Relaxed structures from a DFT study of WF6 adsorbed on GaAs(100)-(2×2), ending in As dimers with one H each

They can include metastable forms and reference structures, such as a clean host or a free molecule. Learned potentials proposed many of the starting structures, and made any amorphous part.

A slab (As40F6Ga32H8W), relaxed in r2SCAN+rVV10 with the first 36 atoms held:
87
Lattice="11.2952 0 0 0 11.2952 0 0 0 35" pbc="T T F"
H 3.93 3.989 5
H 10.189 4.482 5
H 9.578 9.637 5
H 4.541 10.13 5
As 6.582 0.918 6.049
As 1.889 1.906 6.049
As 0.935 6.565 6.049
As 7.537 7.554 6.049
As 3.645 3.647 6.444
As 10.473 4.824 6.444
As 9.293 9.295 6.444
As 4.826 10.472 6.444
Ga 2.819 0.202 7.573
Ga 5.653 2.621 7.573
Ga 0.199 2.83 7.589
Ga 2.625 5.642 7.589
Ga 8.466 5.85 7.573
Ga 0.005 8.269 7.573
Ga 5.846 8.477 7.589
Ga 8.273 11.289 7.589
As 9.883 1.412 8.899
As 7.059 4.236 8.864
As 4.236 7.059 8.899
As 1.412 9.883 8.864
As 4.236 1.412 9.125
As 9.883 7.059 9.125
As 1.412 4.236 9.158
As 7.059 9.883 9.158
Ga 0 0 10.434
Ga 5.648 0 10.434
Ga 2.824 2.824 10.434
Ga 8.471 2.824 10.434
Ga 0 5.648 10.434
Ga 5.648 5.648 10.434
Ga 2.824 8.471 10.434
Ga 8.471 8.471 10.434
As 1.454 1.362 11.843
As 4.289 4.191 11.842
As 9.831 4.277 11.842
As 7.101 7.009 11.844
As 9.93 9.845 11.841
As 4.186 9.927 11.842
As 7.019 1.461 11.86
As 1.371 7.11 11.855
Ga 8.492 0.004 13.131
Ga 11.267 2.804 13.108
Ga 2.846 5.651 13.113
Ga 5.641 8.473 13.109
Ga 5.649 2.849 13.412
Ga 8.453 5.621 13.394
Ga 0 8.498 13.396
Ga 2.822 11.285 13.393
As 1.416 4.213 14.427
As 9.89 1.406 14.496
As 4.257 7.055 14.466
As 7.065 9.876 14.459
As 9.852 7.072 14.849
As 4.234 1.413 14.882
As 7.058 4.237 14.921
As 1.398 9.915 14.887
Ga 0.119 5.54 15.992
Ga 2.928 8.353 16.024
Ga 11.258 0.236 16.142
Ga 8.497 2.573 16.112
Ga 2.564 2.844 16.087
Ga 5.629 5.908 16.12
Ga 8.236 8.511 16.111
Ga 5.897 11.267 16.082
As 3.64 4.821 17.238
As 10.465 3.631 17.252
As 1.894 6.564 17.308
As 4.849 9.31 17.252
As 9.296 10.463 17.261
As 7.55 0.905 17.645
As 0.923 1.915 17.665
As 6.574 7.566 17.667
F 10.694 7.147 18.595
F 1.207 9.022 18.572
H 10.176 4.05 18.67
H 3.831 4.598 18.719
H 4.457 9.627 18.673
H 9.614 10.116 18.693
W 0.89 7.53 19.708
F 0.815 5.67 19.879
F 2.743 7.689 19.878
F 10.932 8.754 20.348
F 1.08 7.343 21.547

A slab (As40F6Ga32H8W), relaxed in r2SCAN+rVV10 with the first 36 atoms held:
87
Lattice="11.2952 0 0 0 11.2952 0 0 0 35" pbc="T T F"
H 3.93 3.989 5
H 10.189 4.482 5
H 9.578 9.637 5
H 4.541 10.13 5
As 6.582 0.918 6.049
As 1.889 1.906 6.049
As 0.935 6.565 6.049
As 7.537 7.554 6.049
As 3.645 3.647 6.444
As 10.473 4.824 6.444
As 9.293 9.295 6.444
As 4.826 10.472 6.444
Ga 2.819 0.202 7.573
Ga 5.653 2.621 7.573
Ga 0.199 2.83 7.589
Ga 2.625 5.642 7.589
Ga 8.466 5.85 7.573
Ga 0.005 8.269 7.573
Ga 5.846 8.477 7.589
Ga 8.273 11.289 7.589
As 9.883 1.412 8.899
As 7.059 4.236 8.864
As 4.236 7.059 8.899
As 1.412 9.883 8.864
As 4.236 1.412 9.125
As 9.883 7.059 9.125
As 1.412 4.236 9.158
As 7.059 9.883 9.158
Ga 0 0 10.434
Ga 5.648 0 10.434
Ga 2.824 2.824 10.434
Ga 8.471 2.824 10.434
Ga 0 5.648 10.434
Ga 5.648 5.648 10.434
Ga 2.824 8.471 10.434
Ga 8.471 8.471 10.434
As 7.017 1.462 11.843
As 4.285 4.193 11.842
As 9.836 4.274 11.841
As 1.37 7.111 11.844
As 9.935 9.843 11.842
As 4.182 9.928 11.842
As 1.452 1.363 11.86
As 7.1 7.01 11.855
Ga 8.499 0.02 13.108
Ga 11.273 2.82 13.131
Ga 2.83 5.647 13.108
Ga 5.625 8.469 13.114
Ga 5.648 2.835 13.393
Ga 8.471 5.621 13.396
Ga 0.017 8.5 13.394
Ga 2.822 11.271 13.412
As 7.054 9.908 14.427
As 9.875 1.419 14.496
As 1.405 4.244 14.458
As 4.213 7.065 14.466
As 9.914 7.048 14.849
As 4.236 1.412 14.883
As 7.072 4.205 14.887
As 1.413 9.883 14.922
Ga 5.543 5.768 16.025
Ga 8.352 8.581 15.992
Ga 11.268 0.252 16.113
Ga 8.508 2.59 16.142
Ga 2.573 2.854 16.082
Ga 0.234 5.61 16.11
Ga 2.841 8.212 16.119
Ga 5.906 11.277 16.088
As 4.829 9.299 17.238
As 10.469 3.659 17.261
As 3.621 4.81 17.252
As 6.576 7.557 17.308
As 9.301 10.489 17.253
As 0.921 1.922 17.646
As 7.548 0.911 17.665
As 1.896 6.555 17.666
F 7.277 5.108 18.569
F 9.068 7.003 18.624
H 10.149 4.006 18.693
H 4.011 4.494 18.673
H 4.638 9.522 18.719
H 9.588 10.07 18.672
W 7.567 6.598 19.715
F 5.714 6.418 19.867
F 7.615 8.458 19.892
F 8.825 5.382 20.362
F 7.358 6.776 21.553

A slab (As40F6Ga32H8W), relaxed in r2SCAN+rVV10 with the first 36 atoms held:
87
Lattice="11.2952 0 0 0 11.2952 0 0 0 35" pbc="T T F"
H 3.93 3.989 5
H 10.189 4.482 5
H 9.578 9.637 5
H 4.541 10.13 5
As 6.582 0.918 6.049
As 1.889 1.906 6.049
As 0.935 6.565 6.049
As 7.537 7.554 6.049
As 3.645 3.647 6.444
As 10.473 4.824 6.444
As 9.293 9.295 6.444
As 4.826 10.472 6.444
Ga 2.819 0.202 7.573
Ga 5.653 2.621 7.573
Ga 0.199 2.83 7.589
Ga 2.625 5.642 7.589
Ga 8.466 5.85 7.573
Ga 0.005 8.269 7.573
Ga 5.846 8.477 7.589
Ga 8.273 11.289 7.589
As 9.883 1.412 8.899
As 7.059 4.236 8.864
As 4.236 7.059 8.899
As 1.412 9.883 8.864
As 4.236 1.412 9.125
As 9.883 7.059 9.125
As 1.412 4.236 9.158
As 7.059 9.883 9.158
Ga 0 0 10.434
Ga 5.648 0 10.434
Ga 2.824 2.824 10.434
Ga 8.471 2.824 10.434
Ga 0 5.648 10.434
Ga 5.648 5.648 10.434
Ga 2.824 8.471 10.434
Ga 8.471 8.471 10.434
As 4.289 4.192 11.838
As 9.83 4.279 11.838
As 9.935 9.841 11.839
As 4.184 9.926 11.839
As 1.453 1.362 11.852
As 7.018 1.463 11.852
As 7.101 7.009 11.852
As 1.371 7.11 11.852
Ga 8.495 0.006 13.113
Ga 11.27 2.82 13.113
Ga 2.849 5.651 13.112
Ga 5.624 8.466 13.114
Ga 5.653 2.852 13.402
Ga 8.466 5.619 13.402
Ga 0.002 8.496 13.401
Ga 2.822 11.271 13.401
As 1.412 4.236 14.433
As 7.059 9.885 14.435
As 9.88 1.416 14.482
As 4.238 7.056 14.481
As 4.237 1.415 14.867
As 7.059 4.236 14.912
As 9.882 7.057 14.865
As 1.412 9.884 14.905
Ga 11.265 0.243 16.098
Ga 8.499 2.584 16.112
Ga 2.584 2.861 16.065
Ga 0.238 5.611 16.063
Ga 5.618 5.885 16.112
Ga 2.852 8.229 16.097
Ga 8.234 8.507 16.061
Ga 5.886 11.261 16.064
As 10.489 3.645 17.22
As 3.628 4.83 17.223
As 4.83 9.297 17.217
As 9.29 10.468 17.218
As 7.546 0.896 17.629
As 0.933 1.913 17.626
As 1.887 6.561 17.626
As 6.576 7.575 17.624
F 6.814 4.034 18.517
H 10.203 4.007 18.657
H 3.917 4.47 18.661
H 4.516 9.647 18.653
H 9.605 10.113 18.653
F 8.354 5.557 19.919
F 8.389 2.986 20.326
W 7.085 4.288 20.338
F 5.772 5.58 20.35
F 5.815 3.001 20.677
F 7.363 4.558 22.134
